CoLiSiZr (space group P-43m) was studied in r²SCAN, where its mean atomic volume equals 13.4 Å³ per atom.

In2BiSb (space group P21/m) was studied in r²SCAN (remark: doubtful: it relaxed to a cell whose proportions differ from the given one's by over 8%), where its mean atomic volume equals 30.9 Å³ per atom.

Mo3S2Te6Ti (space group P3m1) was studied in M06-SX, where its computed band gap equals 0.00 eV.

Within r²SCAN+D3(BJ), S4TiZr (space group P2/m) (-1.5% isotropic strain within the (100) plane) is found to have a computed direct gap Eg,dir of 0.637 eV.

Within HSE, BeCdHgSe3 (space group P3m1) (-1% isotropic strain within the (0001) plane) is found to have a strain component in the direction normal to (0001) of 0.686 %.

Ca2ScAg4Ge3 (space group P-4m2) was studied in GGA-PBEsol, where its lowest Γ-point phonon frequency excluding acoustic modes (imaginary reported as negative) equals 51.48 1/cm.

Cu3NbSe3Te (space group R3m) was studied in GGA-PBEsol, where its transverse wave speed cT in a polycrystalline solid equals 2.062 km/s and its elastic Debye temperature θD equals 240.4 K.

Bi2Hf2NiRu (space group I-42d) was studied in optB88-vdW, where its mean atomic volume equals 21.4 Å³ per atom.

O8VW3 (space group Immm) (-3.6% [001] uniaxial strain) was studied in r²SCAN, where its unit cell dimension a equals 5.775 Å, its b lattice parameter equals 6.791 Å, its unit cell dimension c equals 6.609 Å, its ρ equals 9.361 g cm⁻³, its average distance from each atom to its closest neighbor equals 1.936 Å and its minimum first-shell distance around W equals 1.956 Å.

Within rev-vdW-DF2, Ga2Si4O11 (space group P-1) is found to have a me* of 0.49 m0.

ReS4Sn (space group C2/m) was studied in r²SCAN+rVV10, where its total magnetic moment per atom equals 0.44 μB per atom.

Within GGA-PBEsol, Sr2ZnPAs (space group Cmc21) (remark: without LO-TO splitting) is found to have a highest optical phonon frequency at Γ of 260 1/cm.

Within EV93, phosphonium bromide (PH4Br) (space group P4/nmm) is found to have a hole eff. mass (directional harmonic avg.) of 2.580 m0.

Within r²SCAN, TiVMo2O6 (space group R3) (-2% uniaxial strain along [0001]) is found to have an electronic density of states near the Fermi level (within about 0.2 eV) of 0.549 states/eV per atom and a uniaxial stress (+ tensile, − compressive) of -1.609 GPa.

Within GGA-PBEsol, Ba2F8Ge (space group C2/m) is found to have a me* of 0.70 m0.

AlFe3Ti2 (space group P4/mmm) (+3% [001] uniaxial strain) was studied in GGA-PBEsol, where its electronic density of states near the Fermi level (within about 0.2 eV) equals 0.953 states/eV per atom, its strain energy per atom equals 9.405 meV/atom and its uniaxial stress (+ tensile, − compressive) equals 8.478 GPa.

Within SCAN, moissanite-6H (silicon carbide) (applied [1-100]–[11-20] shear of +1.5%) is found to have a me* of 0.50 m0. Experiment gives unstrained SiC (6H, P63mc) an electron mass of 0.69 m_e.

Within MACE-MPA-0 (machine-learned potential), Fe4CoSi2 (space group R-3m) is found to have an elastic stiffness constant C44 of 71.77 GPa, a polycrystalline Poisson's ratio ν (Hill average) of 0.284, a longitudinal wave velocity of the polycrystalline aggregate of 6.133 km/s, a transverse wave speed cT in a polycrystalline solid of 3.367 km/s and an elastic Debye temperature θD of 504.4 K.

CCuNO (space group P21/m) (+1.5% (001) biaxial strain, out-of-plane dimension fixed) was studied in GW (G0W0 from HSE06), where its computed direct gap Eg,dir equals 5.373 eV.

Within GGA-PBEsol, SrIn (space group R-3m) (started as CuPt type) is found to have a transverse wave speed cT in a polycrystalline solid of 1.382 km/s and an elastic Debye temperature θD of 141.5 K.

Within GGA-PBEsol, W2TiVO8 (space group Cmmm) (remark: not the ground state; doubtful) is found to have a formation energy from the elements of -2.40 eV atom⁻¹.

Within PET-OMat-S (machine-learned potential), As2CsMg3NZn (space group Pmm2) is found to have a lowest Γ-point phonon frequency excluding acoustic modes (imaginary reported as negative) of -111.9 1/cm.

In3AsS3 (space group Cm) (-2.25% biaxial strain in the (010) plane, other dimensions held) was studied in HSE, where its average distance from each atom to its closest neighbor equals 2.456 Å, its minimum first-shell distance around As equals 2.567 Å and its longest As–X distance (X = first-shell neighbor) equals 2.600 Å.

Within HSE, P4Rh4SSe3 (space group R3) is found to have a computed band gap of 1.96 eV.